First-principles data

Calculations on Ag8PdGa7O16 [C2/m] with DFT-r2SCAN yield a bulk modulus of 157 GPa.
Calculations on lithium cyanide [Pnma] with DFT-r2SCAN yield a bulk modulus of 8 GPa.
Calculations on SnV4O12 [C2/c] with DFT-PBEsol yield a bulk modulus of 60 GPa.
Calculations on Sr2F5 [R-3m] with r²SCAN+rVV10 yield a bulk modulus of 76 GPa.
Calculations on ZrNb2C2 [R-3m] with DFT-r2SCAN yield a bulk modulus of 227 GPa.
With DFT-r2SCAN, we obtain for Bi2MoO6 [Pca2_1] a bulk modulus of 46 GPa.
With r²SCAN+rVV10, we obtain for orthorhombic lanthanum scandate [Pnma] a bulk modulus of 171 GPa.
With DFT-r2SCAN, we obtain for L10 PdAg a bulk modulus of 140 GPa.